Calculated properties

tetragonal TlAlS$_{2}$ (space group I4/mcm, no. 140) by r2SCAN+rVV10 (remark: the crystal is unstable) -> energy required to release solid S 1.60 eV/atom
CdI2-type hafnium disulfide by r2SCAN+rVV10 -> energy required to release solid S 1.91 eV/atom, relative mass loss Δm/m$_{0}$ for the first S removal step 6.6 %
orthorhombic Rb$_{2}$AgVS$_{4}$ (space group Fddd, no. 70) by r2SCAN+rVV10 -> energy required to release solid S 0.53 eV/atom, relative mass loss Δm/m$_{0}$ for the first S removal step 6.2 %
trigonal ordered HfSe$_{0.5}$S$_{1.5}$ (space group P-3m1, no. 164) by rev-vdW-DF2 -> energy required to release solid S 1.55 eV/atom, relative mass loss Δm/m$_{0}$ for the first S removal step 4.5 %